reaction CH3CO* + O* → CH2CO* + OH* on the Ru(0001) surface
functional: rev-vdW-DF2
remark: this method missed its lab check; the barrier may be too low, as DFT didn't follow the whole path
reaction barrier referenced to the separately adsorbed reactants: 1.41 eV

reaction MoO2(acac)2* + O* → MoO2(CH3C(O)CC(CH3)O)(acac)* + OH* on Mo(110), acac: acetylacetonate
functional: r2SCAN+rVV10//rev-vdW-DF2
remark: the same calculation in rev-vdW-DF2 missed its lab check
reaction barrier referenced to the separately adsorbed reactants: 1.21 eV